Calculated properties

Ag3OsBr6Cl2 [C2/m] / r2SCAN+rVV10 / EFG tensor eigenvalue Vzz for Cl -12.0 ×10²¹ V/m² / asymmetry parameter of the electric field gradient at Cl 0.73 / absolute value of the nuclear quadrupole coupling constant of chlorine 23.7 MHz / highest pure quadrupole resonance frequency of chlorine 12.8 MHz
MgCo2Ga3 [Cmcm] / DFT (r2SCAN) / EFG tensor eigenvalue Vzz for Mg 3.15 ×10²¹ V/m² / asymmetry parameter of the electric field gradient at Mg 0.72 / absolute value of the nuclear quadrupole coupling constant of magnesium 15.1 MHz / highest pure quadrupole resonance frequency of magnesium 4.19 MHz / EFG tensor eigenvalue Vzz for Co -2.77 ×10²¹ V/m² / asymmetry parameter of the electric field gradient at Co 0.37
Zn4GaSn [F-43m] / DFT (r2SCAN) / EFG tensor eigenvalue Vzz for Zn -3.12 ×10²¹ V/m² / asymmetry parameter of the electric field gradient at Zn 0.00 / absolute value of the nuclear quadrupole coupling constant of zinc 9.21 MHz / highest pure quadrupole resonance frequency of zinc 2.76 MHz / EFG tensor eigenvalue Vzz for Ga 0.00 ×10²¹ V/m² / EFG tensor eigenvalue Vzz for Sn 0.00 ×10²¹ V/m²
Ti6GaGe [P-6m2] / DFT (r2SCAN) / EFG tensor eigenvalue Vzz for Ga -1.57 ×10²¹ V/m² / asymmetry parameter of the electric field gradient at Ga 0.00 / absolute value of the nuclear quadrupole coupling constant of gallium 6.49 MHz / highest pure quadrupole resonance frequency of gallium 3.25 MHz / EFG tensor eigenvalue Vzz for Ge -1.94 ×10²¹ V/m² / asymmetry parameter of the electric field gradient at Ge 0.00
YScPtGa [Amm2] / DFT (r2SCAN) / EFG tensor eigenvalue Vzz for Y -4.65 ×10²¹ V/m² / asymmetry parameter of the electric field gradient at Y 0.12 / EFG tensor eigenvalue Vzz for Sc 1.22 ×10²¹ V/m² / asymmetry parameter of the electric field gradient at Sc 0.09 / absolute value of the nuclear quadrupole coupling constant of scandium 6.47 MHz / highest pure quadrupole resonance frequency of scandium 1.39 MHz
FeON [I4/mmm] / DFT (r2SCAN) / EFG tensor eigenvalue Vzz for Fe -8.45 ×10²¹ V/m² / asymmetry parameter of the electric field gradient at Fe 0.07 / EFG tensor eigenvalue Vzz for O -4.56 ×10²¹ V/m² / asymmetry parameter of the electric field gradient at O 0.06 / absolute value of the nuclear quadrupole coupling constant of oxygen 2.83 MHz / highest pure quadrupole resonance frequency of oxygen 0.847 MHz
MgRh4Zn2Sn [P4/mmm] / DFT (r2SCAN) / EFG tensor eigenvalue Vzz for Mg -0.08 ×10²¹ V/m² / asymmetry parameter of the electric field gradient at Mg 0.00 / absolute value of the nuclear quadrupole coupling constant of magnesium 0.393 MHz / highest pure quadrupole resonance frequency of magnesium 0.118 MHz / EFG tensor eigenvalue Vzz for Rh 1.63 ×10²¹ V/m² / asymmetry parameter of the electric field gradient at Rh 0.68
NaAgZr2F11 [P-1] / DFT (r2SCAN) / EFG tensor eigenvalue Vzz for Na 1.27 ×10²¹ V/m² / asymmetry parameter of the electric field gradient at Na 0.52 / absolute value of the nuclear quadrupole coupling constant of sodium 3.20 MHz / highest pure quadrupole resonance frequency of sodium 1.67 MHz / EFG tensor eigenvalue Vzz for Ag -22.6 ×10²¹ V/m² / asymmetry parameter of the electric field gradient at Ag 0.56
VFePd14 [P4/mmm] / DFT (r2SCAN) / EFG tensor eigenvalue Vzz for V -1.06 ×10²¹ V/m² / asymmetry parameter of the electric field gradient at V 0.00 / absolute value of the nuclear quadrupole coupling constant of vanadium 1.33 MHz / highest pure quadrupole resonance frequency of vanadium 0.285 MHz / EFG tensor eigenvalue Vzz for Fe -2.09 ×10²¹ V/m² / asymmetry parameter of the electric field gradient at Fe 0.00
KLaMnTe3 [Cmcm] / r2SCAN+rVV10 / EFG tensor eigenvalue Vzz for K -0.50 ×10²¹ V/m² / asymmetry parameter of the electric field gradient at K 0.09 / absolute value of the nuclear quadrupole coupling constant of potassium 0.725 MHz / highest pure quadrupole resonance frequency of potassium 0.363 MHz / EFG tensor eigenvalue Vzz for La 5.50 ×10²¹ V/m² / asymmetry parameter of the electric field gradient at La 0.10
Y2Cu3AlGe4 [P-4m2] / DFT (r2SCAN) / EFG tensor eigenvalue Vzz for Y 3.27 ×10²¹ V/m² / asymmetry parameter of the electric field gradient at Y 0.04 / EFG tensor eigenvalue Vzz for Al -1.10 ×10²¹ V/m² / asymmetry parameter of the electric field gradient at Al 0.00 / absolute value of the nuclear quadrupole coupling constant of aluminum 3.89 MHz / highest pure quadrupole resonance frequency of aluminum 1.17 MHz
CaIrB [P-6m2] / DFT (r2SCAN) / EFG tensor eigenvalue Vzz for Ca -4.15 ×10²¹ V/m² / asymmetry parameter of the electric field gradient at Ca 0.00 / absolute value of the nuclear quadrupole coupling constant of calcium 4.09 MHz / highest pure quadrupole resonance frequency of calcium 0.877 MHz / EFG tensor eigenvalue Vzz for B 1.65 ×10²¹ V/m² / asymmetry parameter of the electric field gradient at B 0.00